Computed values

At the DFT (PBE) level, chalcopyrite AgAlSe2 in I-42d (+1.5% biaxial strain in the (110) plane) shows an out-of-plane strain normal to (110) of -1.325 %.

According to DFT (PBEsol), ordered Mg₀.₅Cd₀.₂₅Zn₀.₂₅O in P4/mmm (biaxially strained by -1% in the (110) plane) has an out-of-plane strain normal to (110) of 0.783 %.